Simulation summary

GaScN$_{2}$ (Pna2$_{1}$) by DFT-r2SCAN => density 4.64 g/cm^3, formation energy with respect to competing phases 188 meV per atom, cohesive energy 5.34 eV/atom
Sr2ScTaO6 (P21/c) by DFT-r2SCAN => density 6.30 g/cm^3, formation energy with respect to competing phases -76 meV per atom, cohesive energy 6.76 eV/atom
PrCu2Si2 (I4/mmm) by DFT-r2SCAN => density 6.49 g/cm^3, formation energy with respect to competing phases -71 meV per atom, density of states at the Fermi energy 0.24 per eV per atom
AlInSb$_{2}$ (P$\bar{4}$m2) by DFT-r2SCAN => density 4.98 g/cm^3, formation energy with respect to competing phases 9 meV per atom, cohesive energy 3.02 eV/atom
In$_{3}$CuSb$_{2}$Te$_{2}$ (P$\bar{4}$m2) by r2SCAN+rVV10 => density 5.84 g/cm^3, formation energy with respect to competing phases 13 meV per atom, cohesive energy 3.09 eV/atom
B2 BeCo by DFT-r2SCAN => density 6.62 g/cm^3, formation energy with respect to competing phases 4 meV per atom, cohesive energy 4.44 eV/atom, density of states at the Fermi energy 0.85 per eV per atom; vs measured: density 6.307 g/cm³ (X-ray density)
stannous chlorofluoride (Pnma) by rev-vdW-DF2 => density 4.28 g/cm^3, formation energy with respect to competing phases -9 meV per atom
Sc6Ru5 (Immm) by DFT-r2SCAN => density 6.62 g/cm^3, formation energy with respect to competing phases 68 meV per atom, cohesive energy 5.55 eV/atom, density of states at the Fermi energy 0.60 per eV per atom
SnCa$_{3}$Se$_{4}$ (R$\bar{3}$m) by DFT-r2SCAN => density 4.32 g/cm^3, formation energy with respect to competing phases 36 meV per atom, cohesive energy 4.27 eV/atom
Al$_{2}$Cu$_{2}$TeS$_{3}$ (C2) by DFT-r2SCAN => density 4.13 g/cm^3, formation energy with respect to competing phases 46 meV per atom, cohesive energy 4.05 eV/atom
IrFe (R$\bar{3}$m) by DFT-r2SCAN => density 15.49 g/cm^3, formation energy with respect to competing phases 83 meV per atom, cohesive energy 6.00 eV/atom, density of states at the Fermi energy 0.73 per eV per atom
RuBa$_{2}$LiO$_{6}$ (Fm$\bar{3}$m) by DFT-r2SCAN => density 6.07 g/cm^3, formation energy with respect to competing phases -4 meV per atom, cohesive energy 4.99 eV/atom, density of states at the Fermi energy 0.36 per eV per atom
ScBiO$_{4}$ (P2/c) by DFT-r2SCAN => density 6.97 g/cm^3, formation energy with respect to competing phases 23 meV per atom, cohesive energy 5.08 eV/atom
SrCu3Mn4O12 (Im-3) by r2SCAN+U+rVV10 => density 6.07 g/cm^3, formation energy with respect to competing phases -7 meV per atom
Sr2Al7Ge (P4mm) by DFT-r2SCAN => density 3.30 g/cm^3, formation energy with respect to competing phases 34 meV per atom, cohesive energy 3.55 eV/atom, density of states at the Fermi energy 0.31 per eV per atom
ZrTa2N (P4/nmm) by DFT-r2SCAN => density 12.59 g/cm^3, formation energy with respect to competing phases 36 meV per atom, cohesive energy 7.54 eV/atom, density of states at the Fermi energy 0.62 per eV per atom
GeAs$_{4}$Te$_{7}$ (P$\bar{3}$m1) by r2SCAN+D4 => density 6.26 g/cm^3, formation energy with respect to competing phases 27 meV per atom
Al$_{4}$ThC$_{4}$ (I4/m) by DFT-r2SCAN => density 5.72 g/cm^3, formation energy with respect to competing phases -28 meV per atom, cohesive energy 5.97 eV/atom
Mg2Hg (Pnma) by DFT-r2SCAN => density 6.64 g/cm^3, formation energy with respect to competing phases -12 meV per atom, cohesive energy 1.52 eV/atom, density of states at the Fermi energy 0.34 per eV per atom
NbSbO$_{5}$ (C2/c) by DFT-r2SCAN => density 5.72 g/cm^3, formation energy with respect to competing phases 23 meV per atom, cohesive energy 5.47 eV/atom
V$_{2}$Zn$_{4}$O$_{9}$ (P2$_{1}$) by DFT-r2SCAN => density 4.67 g/cm^3, formation energy with respect to competing phases 8 meV per atom, cohesive energy 4.79 eV/atom
InZnAgSe$_{3}$ (Cm) by r2SCAN+rVV10 => density 5.64 g/cm^3, formation energy with respect to competing phases 18 meV per atom, cohesive energy 3.19 eV/atom
MnAlGeO5 (Pnnm) by r2SCAN+U => density 4.00 g/cm^3, formation energy with respect to competing phases -5 meV per atom
PbZrO4 (P2/c) by r2SCAN+rVV10 => density 7.72 g/cm^3, formation energy with respect to competing phases 39 meV per atom, cohesive energy 5.79 eV/atom
Zn$_{7}$MgO$_{8}$ (Cm) by DFT-HSE06 => density 5.31 g/cm^3, formation energy with respect to competing phases 9 meV per atom
Mg2CdSeS2 (P3m1) by r2SCAN+rVV10 => density 4.38 g/cm^3, cohesive energy 3.60 eV/atom
Ti$_{3}$GeC$_{2}$ MAX phase by DFT-r2SCAN => density 5.42 g/cm^3, formation energy with respect to competing phases -9 meV per atom, cohesive energy 6.48 eV/atom, density of states at the Fermi energy 0.33 per eV per atom; vs measured: density 5.55 g/cm³ (theoretical density from lattice parameters)
anti-ThCr2Si2-type BiEr$_{2}$O$_{2}$ (I4/mmm) by DFT-r2SCAN => density 9.82 g/cm^3, formation energy with respect to competing phases -73 meV per atom, density of states at the Fermi energy 0.11 per eV per atom
Er$_{3}$TlTe$_{2}$ (C2/m) by r2SCAN+rVV10 => density 9.37 g/cm^3, formation energy with respect to competing phases 12 meV per atom, density of states at the Fermi energy 0.23 per eV per atom
GaGeBi (I4mm) by r2SCAN+rVV10 => density 8.08 g/cm^3, formation energy with respect to competing phases 284 meV per atom, cohesive energy 2.93 eV/atom, density of states at the Fermi energy 0.39 per eV per atom
In$_{5}$Au$_{2}$Mg$_{4}$ (P2/m) by DFT-r2SCAN => density 7.40 g/cm^3, formation energy with respect to competing phases 17 meV per atom, cohesive energy 2.62 eV/atom, density of states at the Fermi energy 0.31 per eV per atom
Bi$_{5}$Sc$_{6}$Te (C2/m) by r2SCAN+rVV10 => density 7.53 g/cm^3, formation energy with respect to competing phases 5 meV per atom, cohesive energy 4.32 eV/atom, density of states at the Fermi energy 0.26 per eV per atom